Simulation summary

Calculations on N on O's site in amorphous InGaZnO4 of low density (5.53 g/cm³) (at an O site originally bonded to Ga at 1.86 Å, Zn at 1.94 Å, In at 2.32 Å, In at 2.40 Å) with DFT-HSE06 (remark: a learned potential made the glass; not checked against measurements, and a related check on crystals missed; one site in one model) yield a reaction energy of filling the O vacancy (negative if favourable) (from ½N2, charge 0 when empty and -1 when filled, Fermi level at the conduction band minimum) of 0.29 eV and a reaction energy of filling the O vacancy (negative if favourable) (from ½N2, charge +2 when empty and -1 when filled, Fermi level at the conduction band minimum) of 0.13 eV.